First-principles data

When a copper-on-manganese substitution (CuMn) in rutile-type manganese difluoride (1 of 8 replaced) is calculated with PBEsol, the net spin magnetization integrated over the cell is 3.999 Bohr magnetons and the maximum local spin moment is 4.512 Bohr magnetons.
When a neutral vacancy on the nitrogen sublattice (VN) (next to 1 Ga) in ordered Sr₃Al₀.₅Ga₀.₅N₃ [No. 174] (28-atom supercell) is calculated with r2SCAN+rVV10 (remark: doubtful: the moment doesn't fit the electron count, so bands are partly filled on this k-mesh), the net spin magnetization integrated over the cell is 0.778 Bohr magnetons and the maximum local spin moment is 0.028 Bohr magnetons.
We ran PBE+D3(BJ) on the neutral hafnium self-interstitial (Hfᵢ) in ordered Hf₀.₅Ti₀.₅S₂ [No. 164] (24-atom supercell) (remark: doubtful) and found that its net spin magnetization integrated over the cell is 0.190 Bohr magnetons and its maximum local spin moment is 0.039 Bohr magnetons.
We ran vdW-DF-C09 on Cl substituting for S in Ga4TeSe2S [R3m] (1 in 4) (remark: doubtful: the moment doesn't fit the electron count, so bands are partly filled on this k-mesh) and found that its net spin magnetization integrated over the cell is 0.704 Bohr magnetons and its maximum local spin moment is 0.112 Bohr magnetons.
We ran PBEsol+D3 on Pb substituting for Ga in InGaAl2N4 [P-42m] (1 in 4) and found that its net spin magnetization integrated over the cell is 0.926 Bohr magnetons and its maximum local spin moment is 0.229 Bohr magnetons.
When a carbon-on-nitrogen substitution (CN) in a sheet of BN (boron nitride) (dopant: C, 6.25%) is calculated with PBEsol, the net spin magnetization integrated over the cell is 1 Bohr magnetons and the maximum local spin moment is 0.450 Bohr magnetons.
When an indium-on-iron substitution (InFe) in CaMgFeH₆ [No. 216] (1 of 4 replaced) is calculated with PBE (remark: doubtful), the net spin magnetization integrated over the cell is 0.416 Bohr magnetons and the maximum local spin moment is 0.102 Bohr magnetons.
We ran PBE on an iron-on-tungsten substitution (FeW) (site 2 of 4) in ordered WSe₁.₂₅Te₀.₇₅ [No. 6] (1 of 8 replaced) and found that its net spin magnetization integrated over the cell is 2 Bohr magnetons and its maximum local spin moment is 2.370 Bohr magnetons.